Calculated properties

1. amorphous mixed oxide of indium, gallium and zinc in the atomic proportions 10:1:1, In atom (with a share of the trapped electrons; neighbours O at 2.09, 2.13, 2.20 and 2.20 Å; nearest metal In at 2.88 Å; 2.76 Å from the defect) at interstitial H (charge -1; as a hydroxyl; nearest metals In at 2.7 Å, In at 2.8 Å, In at 2.8 Å, In at 3.0 Å and In at 3.0 Å): HSE06 on r²SCAN geometries (remark: such values missed their lab check, which had only other elements; a learned potential made the glass; metals trap two of the electrons, and in HSE06 such forms are almost never as stable as charge +1; includes a lasting rearrangement of the glass) quadrupole coupling C_Q of ¹¹⁵In 230 MHz, field-gradient asymmetry η 0.77
2. amorphous oxide of In and Zn in the atomic ratio 1:2, In atom (with a share of the trapped electrons; neighbours O at 2.08, 2.09 and 2.15 Å; nearest metal In at 2.66 Å; 3.97 Å from the defect) at interstitial H (charge -1; as a hydroxyl; nearest metals Zn at 2.4 Å, Zn at 2.5 Å, In at 2.9 Å, Zn at 3.0 Å and In at 3.1 Å): r²SCAN (remark: such values missed their lab check, which had only other elements; a learned potential made the glass; it may ionize in a larger cell; metals trap two of the electrons, and in HSE06 such forms are almost never as stable as charge +1; includes a lasting rearrangement of the glass) quadrupole coupling C_Q of ¹¹⁵In -260 MHz, field-gradient asymmetry η 0.68
3. low-density amorphous InGaZnO₄ (5.24 g/cm³), In atom (bonded to 4 O; 2.64 Å from the defect) at an O vacancy holding two H (charge 0; as two H on metals; the missing O was bonded to 1 In, 1 Ga and 1 Zn; nearest metals Ga at 1.7 Å, Zn at 2.0 Å, In at 2.6 Å, Zn at 3.0 Å and In at 3.6 Å): LAK on r²SCAN geometries (remark: such values missed their lab check, which had only other elements; a learned potential made the glass; includes a lasting rearrangement of the glass) quadrupole coupling C_Q of ¹¹⁵In 412 MHz
4. amorphous In-Ga-Zn oxide (In:Ga:Zn = 2:3:1), In atom (bonded to 5 O and 1 H; to 6 O without the defect; 2.44 Å from the defect) at interstitial H (charge -1; as H on metal; nearest metals Zn at 1.7 Å, Zn at 2.0 Å, In at 2.4 Å, In at 2.8 Å and Ga at 3.6 Å): HSE06 on r²SCAN geometries (remark: such values missed their lab check, which had only other elements; a learned potential made the glass; usually not the lowest form at this charge; includes a lasting rearrangement of the glass) quadrupole coupling C_Q of ¹¹⁵In 203 MHz
5. amorphous oxide of In and Ga in the atomic ratio 1:1, In atom (bonded to 5 O; to 6 O without the defect; 2.41 Å from the defect) at an O vacancy holding one H (charge -1; as H on metal; the missing O was bonded to 3 In and 1 Ga; nearest metals Ga at 1.5 Å, In at 2.4 Å, In at 2.4 Å, In at 2.5 Å and Ga at 3.6 Å): LAK on r²SCAN geometries (remark: such values missed their lab check, which had only other elements; a learned potential made the glass; it may ionize in a larger cell; metals trap two of the electrons, and in HSE06 such forms are almost never as stable as charge +1) quadrupole coupling C_Q of ¹¹⁵In 214 MHz
6. amorphous In-Ga oxide (In:Ga = 1:2), In atom (bonded to 5 O; 3.16 Å from the defect) at interstitial H (charge -1; as a hydroxyl; nearest metals Ga at 2.5 Å, Ga at 2.6 Å, In at 2.7 Å, In at 3.2 Å and Ga at 3.2 Å): HSE06 on r²SCAN geometries (remark: such values missed their lab check, which had only other elements; a learned potential made the glass; metals trap two of the electrons, and in HSE06 such forms are almost never as stable as charge +1) quadrupole coupling C_Q of ¹¹⁵In 253 MHz
7. amorphous oxide of In and Ga in the atomic ratio 2:1, In atom (bonded to 6 O; 2.80 Å from the defect) at interstitial H (charge -1; as a hydroxyl; nearest metals Ga at 2.4 Å, In at 2.7 Å, In at 2.8 Å, Ga at 2.8 Å and In at 3.0 Å): HSE06 on r²SCAN geometries (remark: such values missed their lab check, which had only other elements; a learned potential made the glass; it may ionize in a larger cell; metals trap two of the electrons, and in HSE06 such forms are almost never as stable as charge +1) quadrupole coupling C_Q of ¹¹⁵In 73 MHz
8. amorphous mixed oxide of indium, gallium and zinc in the atomic proportions 3:1:1, In atom (bonded to 5 O; to 6 O without the defect; 2.46 Å from the defect) at an O vacancy holding one H (charge +1; as H on metal; the missing O was bonded to 2 In and 2 Zn; nearest metals Zn at 1.7 Å, Zn at 1.8 Å, In at 2.5 Å, In at 2.7 Å and Zn at 3.6 Å): HSE06 on r²SCAN geometries (remark: such values missed their lab check, which had only other elements; a learned potential made the glass) quadrupole coupling C_Q of ¹¹⁵In -275 MHz